wurtzite GaN alloyed with Y at 33.3% of the cation sites, film orientation (0001), +1% biaxial strain, single quasi-random Ga$_{32}$Y$_{16}$N$_{48}$ supercell, mono-domain by GGA-PBEsol (remark: not checked against measurements) -> piezoelectric coefficient e$_{33}$ 2.11 C/m2, piezoelectric coefficient e$_{31}$ -0.63 C/m2, piezoelectric coefficient e$_{15}$ -0.28 C/m2, e$_{31}$,f -1.81 C/m2
Mg–Al pair (neutral atoms, isolated), head-on impact, CM-frame energies, lowest electronic state obtained by scalar-relativistic LDA (remark: not checked against measurements) -> closest-approach distance at 1 eV 2.064 angstrom, closest-approach distance at 3 eV 1.841 angstrom, closest-approach distance at 10 eV 1.461 angstrom, closest-approach distance at 30 eV 1.093 angstrom, closest-approach distance at 100 eV 0.798 angstrom, closest-approach distance at 300 eV 0.584 angstrom
H–Ne pair (neutral atoms, isolated), head-on impact, CM-frame energies, lowest electronic state obtained by scalar-relativistic CCSD(T) (remark: not checked against measurements) -> closest-approach distance at 1000 eV 0.0887 angstrom
adsorbate-free Cu (111) facet, Cl atom (in Cl2OP; bonded to P) of reacted POCl3 (split into Cl2OP (on Cu) and Cl (on Cu)), adsorbed at an areal density of 1.14/nm² by PBEsol ΔSCF on r2SCAN+rVV10 geometries (remark: not checked against measurements; other products may be lower) -> Cl 2p3/2 BE shift (after adding the work function of the surface without adsorbates, reference: Cl attached to P in POCl$_3$ vapor) -3.26 eV
an extra K atom in hydrogenated amorphous silicon carbonitride (SiCN:H) with 39% H, charge +1, Fermi level at mid-gap, mean over cells' lowest sites by r2SCAN+rVV10 on r2SCAN geometries (remark: not checked against measurements; the glass is a bond-switching model; the glass settled further in some cells) -> heat of solution relative to bulk K -0.95 eV, formation energy with μ_K set to the energy of an isolated K atom -1.87 eV
gaseous AlHMeCl⁺, doublet, cation of: chlorohydrido(methyl)aluminium by ωB97X-D3(BJ) -> central atom–ligand distance d(Al–H) 1.556 angstrom, d(Al–C) 2.239 angstrom, d(Al–Cl) 2.022 angstrom, θ(C–Al–Cl) 108 degrees, θ(C–Al–H) 104 degrees, θ(Cl–Al–H) 148 degrees
diamond cubic Si (space group Fd-3m), Sb on Si's site next to interstitial N, net spin 0 μB at charge +2 and 1 μB at charge +1 by HISS (remark: such values missed their lab check) -> vertical emission energy for radiative capture of an electron by the defect in charge state +2 0.99 eV, Franck-Condon photoionization energy for electron release from charge +1 1.29 eV, vertical emission energy for recombination of a valence band hole with the defect in charge state +1 0.13 eV, vertical optical ionization energy, hole to the valence band, initial charge state +2 0.44 eV
beta-Si3N4 (space group P63/m), C on Si's site next to Hf on Si's site, charge -2, C1 symmetry, local vibrational mode: the highest of 2, mainly a stretch of N-C by HSE06 at r2SCAN's lattice -> harmonic wavenumber 1521 cm-1
amorphous InGaO_x (In/Ga = 1/1), O atom (neighbours Ga at 1.81 Å (which has 4 O), Ga at 1.83 Å (4 O), In at 2.19 Å (6 O); 1.63 Å from the defect) at an O vacancy (charge +2; the missing O was bonded to 1 In and 3 Ga; nearest metals In at 2.0 Å, Ga at 2.3 Å, Ga at 2.5 Å, Ga at 2.6 Å and Ga at 2.9 Å), broadening = 1 eV, energy calibrated to expt. ZnO peak by r2SCAN with a full core hole (remark: such values missed their lab check; a learned potential made the glass) -> onset energy of the oxygen K-edge NEXAFS spectrum at the 0.25 Mb level 532.24 eV, O K-edge absorption centroid position in the 528–548 eV window 539.25 eV, photon energy of the 1st of 6 absorption maxima at the oxygen K edge 533.8 eV, position of the 2nd of 6 oxygen K-edge absorption peaks 535.1 eV, photon energy at the 3rd of 6 O K-edge absorption maxima 537.1 eV, E$_{peak}$ (O K-edge XAS, peak 4 of 6) 541.4 eV
TiN (titanium(III) nitride) (space group Fm-3m, cubic), $\mathrm{Au_{Ti}}$, element-rich limits at μ$_i$ = μ$_i$(pure element) or where a vacancy formation energy reaches zero, other compounds neglected by RPBE on r2SCAN geometries (remark: not checked against measurements) -> solution energy of Au under Ti-rich conditions, relative to bulk Au 6.94 eV, solution energy of Au under N-rich conditions, relative to bulk Au 5.18 eV
reaction IrO(chd)* → Ir(chd)* + O* on Ir(111), chd: 1,3-cyclohexadiene by optB88-vdW//rev-vdW-DF2 (remark: the same calculation in rev-vdW-DF2 missed its lab check) -> forward activation barrier from the adsorbed reactant 0.31 eV
the reaction Mo(N(CH3)2)* → Mo(CH3NCH2)* + H* on Mo(111) by r2SCAN+rVV10//rev-vdW-DF2 (remark: the same calculation in rev-vdW-DF2 missed its lab check; the barrier may be too low, as DFT didn't follow the whole path) -> forward activation barrier from the adsorbed reactant 0.54 eV